Ca2RhCu3Ga4 (space group P-4m2)
functional: DFT-r2SCAN
volume-specific absorption cross-section σ_abs/V of a small sphere in H₂O (400–700 nm): 24 μm²/μm³
volume-specific absorption cross-section σ_abs/V of a small sphere in H₂O (700–1350 nm): 3.8 μm²/μm³